rutile VO2 (001) surface in #136, 5.6 Å film
functional: vdW-DF-cx
work function Φ: 4.71 eV
lab value: VO2 (P21/c): work function 4.81 eV

hexagonal WSi2 (0001) surface, 11.0 Å film
functional: PBEsol
work function Φ: 4.40 eV
lab value: WSi2 (I4/mmm): work function 4.62 eV

Ti3WC4 (11-20) surface in #166, 7.6 Å film
functional: PBEsol
work function Φ: 4.09 eV

W2TiSe3Te3, 2D slab
functional: PBEsol
remark: doubtful
work function Φ: 4.88 eV

Bi4AuSn4Cu (100) surface in #5, 6.6 Å film
functional: r2SCAN
work function Φ: 3.89 eV

Mo2Ta2AsP3 (010) surface in #8, 6.6 Å film
functional: PBEsol
work function Φ: 4.69 eV

Si2CGe in Cm, (010) surface, 5.1 Å film
functional: LDA
work function Φ: 5.31 eV

HfNb2CN2 in Immm, (001) surface, 4.7 Å film
functional: PBE
work function Φ: 3.66 eV

ordered Hf0.5Ti0.5Si (100) surface in #31, 3.7 Å film
functional: PBEsol
work function Φ: 4.21 eV

TaWN2 in P-6m2, (11-20) surface, 5.8 Å film
functional: PBEsol
work function Φ: 4.57 eV

hcp Ag in P63/mmc, (0001) surface, 9.5 Å film
functional: LDA
work function Φ: 4.90 eV
lab value: Ag (fcc, Fm-3m): work function 4.3 eV

ordered CoGe0.5Si0.5 (100) surface in #4, 8.9 Å film
functional: LDA
work function Φ: 4.65 eV

rock-salt ThN (001) surface, 5.1 Å film
functional: PBEsol
work function Φ: 3.28 eV
lab value: ThN (Fm-3m): work function 3.1 eV

anti-CdI2-type Ta2C (11-20) surface, 4.6 Å film
functional: PBEsol
work function Φ: 3.73 eV

TaNbC2 in P4/mmm, (110) surface, 8.9 Å film
functional: LDA
work function Φ: 3.83 eV

AlRu2Nb (110) surface in #123, 4.3 Å film
functional: LDA
work function Φ: 4.79 eV

Hf3C2N (001) surface in #71, 14.6 Å film
functional: PBE
work function Φ: 3.43 eV

In (100) surface in #139, 10.1 Å film
functional: r2SCAN
work function Φ: 3.88 eV
lab value: In (tetragonal, I4/mmm): work function 4.12 eV

NiCoIrSi6 (100) surface in #107, 5.7 Å film
functional: PBEsol
work function Φ: 4.94 eV

ZrSeTe, Bi incorporated on the Te sublattice in a sheet, under -2% of biaxial strain in its plane, 8.33% Bi
functional: PBE
remark: doubtful
work function Φ: 4.89 eV

Mo2WS2Se4, neutral missing Mo atom (next to 6 Se) in a sheet, 27-atom cell
functional: PBE
work function Φ: 5.06 eV

PdPtSi2 (010) surface in #11, 5.4 Å film
functional: PBE
work function Φ: 4.66 eV

CuCo2 (11-20) surface in #164, 3.7 Å film
functional: PBEsol
work function Φ: 4.47 eV

Ni2CoMn (110) surface in #47, 7.9 Å film
functional: LDA
remark: not the ground state
work function Φ: 5.37 eV